First-principles data

crystal & symmetry & system & method & lowest optical phonon at the zone centre (negative if imaginary) [cm⁻¹] \\
\hline
MgGa2O4 & Cmce & - & MACE-MPA-0 (machine-learned potential) & 118.8 \\
Ta3MoC4 & I4/mmm & - & DFT-PBEsol & 145.3 \\
ordered PbS$_{0.125}$Se$_{0.875}$ & P$\bar{6}$m2 & - & PET-OMat-S (machine-learned potential) & 15.17 \\
Ti3MoSi2 & P-3m1 & - & PET-OMat-S (machine-learned potential) & 152.4 \\
Ti$_{3}$MoCo$_{2}$Cu$_{2}$ & P4mm & - & SevenNet-l3i5 (machine-learned potential) & -43.11 \\
hexagonal La2O2S & P-3m1 & +4.5% biaxial strain in the (0001) plane, other dimensions held & DFT-PBEsol & 90.44 \\
TaW$_{5}$Mo$_{4}$ & P4/mmm & - & PET-OMAD-S (machine-learned potential) & 52.04 \\
Cd$_{6}$HgSe$_{7}$ & R3m & - & Stillinger-Weber (force field) & 27.10 \\